First-principles data

| Crystal | Symmetry | Functional | Remark | Highest zone-center phonon [cm⁻¹] |
|---|---|---|---|---|
| C1 In2 Zr1 | P63/mmc | PET-OMAD-S (machine-learned potential) | doubtful: it relaxed to a cell whose proportions differ from the given one's by over 8%; without LO-TO splitting | 390 |